Computed values

| crystal | symmetry | case | theory | remark | result |
|---|---|---|---|---|---|
| MgO | Fm-3m | B on Mg's site next to Ti on Mg's site, charge +1, spin 1, about C1 symmetry, nucleus: O with 5 Mg at 2.08 to 2.12 Å and 1 Ti at 2.18 Å, 2.18 Å from the atom with the most spin | r²SCAN on HSE06 geometries | in a test radical the isotropic part was over 25% off the all-electron value | a_iso(¹⁷O) -3.15 MHz; A_dip(¹⁷O) (A∥ = A_iso + 2A_dip) -2.56 MHz |
| β-gallium sesquioxide | - | Pd_Ga, charge 0, spin 1/2, on the Ga site with 6 O at a mean 2.00 Å, about C1 symmetry, nucleus: O with 2 Ga at 1.81 to 1.89 Å and 1 Pd at 2.17 Å, 2.17 Å from the atom with the most spin | PBEsol on HSE06 geometries | - | a_iso(¹⁷O) -84.6 MHz; A_dip(¹⁷O) (A∥ = A_iso + 2A_dip) -26.1 MHz; ¹⁷O C_Q 5.02 MHz; Voronoi spin population of the atom 0.168 electrons |
| anatase (titanium(IV) oxide) | - | Co_Ti, charge +1, spin 1, about Cs symmetry, nucleus: O with 3 Ti at 1.92 to 1.99 Å, 4.22 Å from the atom with the most spin, mean of 2 alike | PBEsol on HSE06 geometries | a lower, rearranged state exists; another electronic state than HSE06's | a_iso(¹⁷O) -1.66 MHz; A_dip(¹⁷O) (A∥ = A_iso + 2A_dip) -2.09 MHz; ¹⁷O C_Q -0.87 MHz; Voronoi spin population of the atom 0.025 electrons |
| monoclinic zirconium(IV) oxide | P2_1/c, no. 14 | Ca_Zr–Ta_Zr pair, charge 0, spin 1/2, about C1 symmetry, nucleus: O with 2 Zr at 2.13 to 2.22 Å and 1 Ca at 2.28 Å, with the most spin | DFT-HSE06 | this charge is never the stable one | a_iso(¹⁷O) -40.9 MHz; A_dip(¹⁷O) (A∥ = A_iso + 2A_dip) -125 MHz; ¹⁷O C_Q -15.2 MHz; asymmetry of the EFG tensor 0.11; Voronoi spin population of the atom 0.854 electrons; atomic s spin population ρ_s (PAW sphere) 0.011 electrons |
| HfSiO4 (hafnium(IV) silicate) | I4_1/amd, no. 141 | La_Hf, charge 0, spin 1/2, about C1 symmetry, nucleus: O with 1 Si at 1.59 Å, 1 Hf at 2.11 Å and 1 La at 2.45 Å, 2.41 Å from the atom with the most spin | PBEsol on HSE06 geometries | the defect's images may have set the spin's place | a_iso(¹⁷O) -2.84 MHz; A_dip(¹⁷O) (A∥ = A_iso + 2A_dip) -18.0 MHz; ¹⁷O C_Q 3.49 MHz; Voronoi spin population of the atom 0.108 electrons |
| theta-Al2O3 | C2/m | Hf on Al's site next to Mg on Al's site, charge +1, spin 1/2, on the Al site with 6 O at a mean 1.93 Å and the Al site with 6 O at a mean 1.93 Å, about C1 symmetry, nucleus: O with 2 Al at 1.73 Å and 1 Mg at 1.97 Å, 2.9 Å from the atom with the most spin | r²SCAN on HSE06 geometries | HSE06, which gave the structure, may spread the hole too far; in a test radical the isotropic part was over 25% off the all-electron value | a_iso(¹⁷O) -5.74 MHz; A_dip(¹⁷O) (A∥ = A_iso + 2A_dip) -7.44 MHz |
| monoclinic hafnium(IV) oxide | P2_1/c, no. 14 | Al_Hf–In_Hf pair, charge -1, spin 1/2, about C1 symmetry, nucleus: O with 1 Al at 1.87 Å and 1 Hf at 2.13 Å, with the most spin | PBEsol on HSE06 geometries | this charge is never the stable one | a_iso(¹⁷O) -34.7 MHz; A_dip(¹⁷O) (A∥ = A_iso + 2A_dip) -78.1 MHz; ¹⁷O C_Q -8.52 MHz; Voronoi spin population of the atom 0.510 electrons |
| ZnO (zinc monoxide) | - | Al_Zn–Cu_Zn pair, charge +1, spin 1/2, about Cs symmetry, nucleus: O with 1 Al at 1.77 Å, 2 Zn at 2.01 to 2.02 Å and 1 Cu at 2.18 Å, 2.18 Å from the atom with the most spin | DFT-HSE06 | - | a_iso(¹⁷O) 0.50 MHz; A_dip(¹⁷O) (A∥ = A_iso + 2A_dip) -1.48 MHz; ¹⁷O C_Q 0.96 MHz; asymmetry of the EFG tensor 0.31; Voronoi spin population of the atom 0.004 electrons; PAW-sphere p spin population of the atom 0.004 electrons |
| ordered Hf0.5Zr0.5O2 | Pc, no. 7 | F_O–Ga_Hf pair, polar orthorhombic phase, Hf and Zr in alternate (001) planes, charge -1, spin 1/2, on the O site with 2 Hf and 1 Zr at a mean 2.11 Å, about C1 symmetry, nucleus: O with 1 Ga at 1.98 Å, 2 Zr at 2.15 to 2.21 Å and 1 Hf at 2.21 Å, 1.98 Å from the atom with the most spin | DFT-HSE06 | this charge is never the stable one | a_iso(¹⁷O) -77.9 MHz; A_dip(¹⁷O) (A∥ = A_iso + 2A_dip) -7.47 MHz; ¹⁷O C_Q 1.33 MHz; asymmetry of the EFG tensor 0.78; Voronoi spin population of the atom 0.056 electrons; atomic s spin population ρ_s (PAW sphere) 0.008 electrons |
| rutile germanium(IV) oxide | - | Fe_Ge, charge -1, spin 5/2, about D2h symmetry, nucleus: O with 3 Ge at 1.87 to 1.89 Å, 4.37 Å from the atom with the most spin, mean of 2 alike | PBEsol on HSE06 geometries | - | a_iso(¹⁷O) -2.81 MHz; A_dip(¹⁷O) (A∥ = A_iso + 2A_dip) -0.29 MHz; ¹⁷O C_Q 7.52 MHz; Voronoi spin population of the atom 0.008 electrons |
| tetragonal SrTiO3 | I4/mcm | Tc on Ti's site, charge 0, spin 3/2, about C1 symmetry, nucleus: O with 1 Ti at 1.92 Å, 1 Tc at 1.99 Å and 3 Sr at 2.71 to 2.78 Å, 1.99 Å from the atom with the most spin, mean of 2 alike | PBEsol on HSE06 geometries | some of the distortion may be the host's own | a_iso(¹⁷O) 1.25 MHz; A_dip(¹⁷O) (A∥ = A_iso + 2A_dip) 1.92 MHz; ¹⁷O C_Q -2.13 MHz; Voronoi spin population of the atom 0.091 electrons |
| bixbyite In2O3 | Ia-3 | Tc on In's site, charge +1, spin 3/2, on the In site with 6 O at a mean 2.18 Å, about S6 symmetry, nucleus: O with 4 In at 2.12 to 2.24 Å, 4.01 Å from the atom with the most spin, mean of 6 alike | DFT-HSE06 | - | a_iso(¹⁷O) -0.40 MHz; A_dip(¹⁷O) (A∥ = A_iso + 2A_dip) -0.17 MHz; ¹⁷O C_Q 1.63 MHz; asymmetry of the EFG tensor 0.50; Voronoi spin population of the atom 0.001 electrons |
| InGaZnO4 (indium gallium zinc oxide) | P2/m, no. 10 | Li_Zn–Mg_Zn pair, Ga and Zn ordered in rows, charge +1, spin 1, about Cs symmetry, nucleus: O with 1 Ga at 1.92 Å, 1 Li at 1.99 Å and 1 Zn at 2.04 Å, with the most spin, mean of 2 alike | DFT-HSE06 | - | a_iso(¹⁷O) -25.3 MHz; A_dip(¹⁷O) (A∥ = A_iso + 2A_dip) -63.6 MHz; ¹⁷O C_Q -13.8 MHz; asymmetry of the EFG tensor 0.36; Voronoi spin population of the atom 0.844 electrons; atomic s spin population ρ_s (PAW sphere) 0.012 electrons |
| cubic Y2O3 | - | Mn on Y's site, charge +1, spin 3/2, on the Y site with 6 O at a mean 2.28 Å, about S6 symmetry, nucleus: O with 1 Mn at 2.00 Å and 3 Y at 2.34 to 2.36 Å, 2.0 Å from the atom with the most spin, mean of 6 alike | DFT-HSE06 | - | a_iso(¹⁷O) 0.89 MHz; A_dip(¹⁷O) (A∥ = A_iso + 2A_dip) 4.39 MHz; ¹⁷O C_Q -4.96 MHz; asymmetry of the EFG tensor 0.17; Voronoi spin population of the atom -0.033 electrons; atomic s spin population ρ_s (PAW sphere) -0.001 electrons |
| A-type lanthanum sesquioxide | - | Si_La–O_i pair, charge +2, spin 1/2, about Cs symmetry, nucleus: O with 1 O at 1.32 Å and 2 La at 2.59 Å, part of the defect and with the most spin | DD-PBE0 on HSE06 geometries | - | a_iso(¹⁷O) -43.4 MHz; A_dip(¹⁷O) (A∥ = A_iso + 2A_dip) -97.5 MHz; ¹⁷O C_Q 16.4 MHz; Voronoi spin population of the atom 0.552 electrons |
| Si2N2O | Cmc21 | Al on Si's site next to B on Si's site, charge +1, spin 3/2, about C1 symmetry, nucleus: O with 2 Si at 1.60 to 1.64 Å, 4.62 Å from the atom with the most spin | DFT-HSE06 | - | a_iso(¹⁷O) -3.90 MHz; A_dip(¹⁷O) (A∥ = A_iso + 2A_dip) -1.79 MHz; ¹⁷O C_Q -5.08 MHz; asymmetry of the EFG tensor 0.25; Voronoi spin population of the atom 0.028 electrons; atomic s spin population ρ_s (PAW sphere) 0.002 electrons |